Simulation summary

Task: estimate the r²SCAN+rVV10 result for monoclinic Np₂KS₄ [P2/m].
Answer: distance between the nearest neptunium and sulfur atoms 2.72 angstrom and distance between the nearest potassium and sulfur atoms 3.22 angstrom

Q: What does r²SCAN give for orthorhombic ZnFe₂Sc₈ [Imm2]?
A: The distance between the nearest scandium and iron atoms is 2.60 angstrom and the distance between the nearest scandium and zinc atoms is 2.68 angstrom.

Task: estimate the r²SCAN+rVV10 result for orthorhombic CuBa₃ [Cmcm].
Answer: distance between the nearest barium and copper atoms 3.17 angstrom

Q: What does r²SCAN+rVV10 give for monoclinic Sb₃AsTe₆ [P2₁/m]?
A: The distance between the nearest arsenic and tellurium atoms is 2.63 angstrom and the distance between the nearest antimony and tellurium atoms is 2.83 angstrom.

Task: estimate the r²SCAN+U+rVV10 result for monoclinic MnAgNaCl₆ [C2].
Answer: distance between the nearest manganese and chlorine atoms 2.27 angstrom, distance between the nearest silver and chlorine atoms 2.43 angstrom and distance between the nearest sodium and chlorine atoms 2.75 angstrom

Q: What does r²SCAN give for orthorhombic NiLa₅ [Cmcm]?
A: The distance between the nearest lanthanum and nickel atoms is 2.92 angstrom and the closest La–La contact distance is 3.40 angstrom.

Task: estimate the r²SCAN result for ZnGa2Al3 [P-1].
Answer: distance between the nearest zinc and aluminum atoms 2.72 angstrom and distance between the nearest gallium and aluminum atoms 2.80 angstrom

Q: What does r²SCAN give for orthorhombic Au₃PtCa [Cmcm]?
A: The closest Au–Au contact distance is 2.71 angstrom, the closest Pt–Pt contact distance is 2.73 angstrom and the distance between the nearest calcium and gold atoms is 3.01 angstrom.

Q: What does r²SCAN+U+rVV10 give for CsCuInCl6 [C2]?
A: The distance between the nearest copper and chlorine atoms is 2.30 angstrom, the distance between the nearest indium and chlorine atoms is 2.45 angstrom and the distance between the nearest cesium and chlorine atoms is 3.39 angstrom.

Task: estimate the r²SCAN result for La3Pd12Al [P4/mmm].
Answer: distance between the nearest palladium and aluminum atoms 2.69 angstrom, closest Pd–Pd contact distance 2.69 angstrom and distance between the nearest lanthanum and palladium atoms 2.95 angstrom

Q: What does r²SCAN give for Mn2FeAl [P4mm]?
A: The distance between the nearest iron and aluminum atoms is 2.61 angstrom, the distance between the nearest manganese and aluminum atoms is 2.63 angstrom and the distance between the nearest manganese and iron atoms is 2.67 angstrom.

Q: What does r²SCAN give for tetragonal AuCuBaP [P4/nmm]?
A: The distance between the nearest copper and phosphorus atoms is 2.37 angstrom, the closest Au–Au contact distance is 2.80 angstrom and the distance between the nearest barium and phosphorus atoms is 3.21 angstrom.

Q: What does r²SCAN+U give for TlW(PO4)2 [P-1]?
A: The distance between the nearest phosphorus and oxygen atoms is 1.48 angstrom, the distance between the nearest tungsten and oxygen atoms is 1.92 angstrom and the distance between the nearest thallium and oxygen atoms is 3.00 angstrom.

Q: What does r²SCAN give for trigonal GaRu₃Ti₂ [P-3m1]?
A: The distance between the nearest titanium and ruthenium atoms is 2.54 angstrom and the distance between the nearest ruthenium and gallium atoms is 2.61 angstrom.

Task: estimate the r²SCAN result for hexagonal Mo₄Zr₉Si [P6₃/mmc].
Answer: closest Mo–Mo contact distance 2.73 angstrom, distance between the nearest zirconium and silicon atoms 2.73 angstrom and distance between the nearest zirconium and molybdenum atoms 2.92 angstrom

Task: estimate the r²SCAN+rVV10 result for orthorhombic Cu₂Br₃ [Imm2].
Answer: distance between the nearest copper and bromine atoms 2.34 angstrom